single Ni atom adsorbed on clean InP(110) by r2SCAN+rVV10 (remark: the adatom is metastable, as it's lower once it enters or rearranges the surface; it lies within the top layers, so is no ordinary adatom) → shortest adatom–P bond length at the global-minimum site 2.21 angstrom, perpendicular height over the clean surface's highest atom, in the most favorable site -0.85 angstrom, net Bader charge at the lowest-energy adsorption site 0.00 e, magnitude of the adatom's Hirshfeld magnetic moment (spin only) at the lowest-energy site 0.00 Bohr magnetons